Simulation summary

orthorhombic AlGa3Mg2O8 (space group Imm2, #44), Ge atom occupying a Ga lattice site (Ge_Ga) (6-fold site), 1 out of 6 by LDA -> lattice constant a 5.786 Å, lattice constant b 5.841 Å, lattice constant c 8.168 Å, mean distance from the doped site to its 6 nearest neighbours 2.012 Å, change in volume per atom 1.633 %
Zr2NbCN2 (space group Imm2), (010) surface, 9.0 Å film by r2SCAN+rVV10 -> theoretical band gap 0.00 eV
RhAl (rhodium aluminide), (110) slab, thickness ~8 Å, Zr replacing the outermost Al atoms by LDA -> work function 3.83 eV
zinc-blende aluminum monophosphide (space group F-43m, #216) by PBEsol -> volume 20.5 Å³/atom
trigonal CuIrRb3CsC4(11-20) slab (space group P3m1, #156), 5.5 Å thick film by PBEsol -> surface energy 0.19 J/m2
monoclinic Zn2HgCdS4(0 1 0) slab (space group Cm, #8), 5.9 Å thick film by PBE (remark: doubtful: it includes the strain energy of another functional's geometry) -> surface energy 0.35 J/m2
3C-germanium carbide by r²SCAN -> bulk modulus 190 GPa
tetragonal Li3Cl2I(1 0 0) slab (space group I4/mmm, #139), 5.8 Å thick film by HSE06 (remark: doubtful: the cell's symmetry or starting geometry may have kept it from a lower structure) -> theoretical smallest direct gap 3.490 eV
monoclinic Hg3Cd2ZnS3Te3 (space group Cm, #8) by r²SCAN -> lattice constant a 7.569 Å, lattice constant b 13.13 Å, lattice constant c 7.511 Å, density 6.474 g/cm³, mean distance to the nearest neighbour 2.541 Å, β of the conventional cell 109.6 °
t-hafnium(IV) oxide(1 0 0) slab, 3.5 Å thick film by LDA -> mean distance to the nearest neighbour 1.965 Å, distance between the film's outermost nuclei 1.863 Å, shortest distance between two atoms 1.965 Å
tetragonal Na4SnS4 (sodium orthothiostannate) (space group P-421c, #114), (0 0 1)-oriented surface, 7.0 Å thick film by HSE06@PBE -> ionization potential 6.65 eV
orthorhombic CuSiO3 (copper(II) metasilicate) (space group Pmma, #51), nanosheet, 1-layer slab by LDA (remark: not the ground state) -> electron affinity 6.39 eV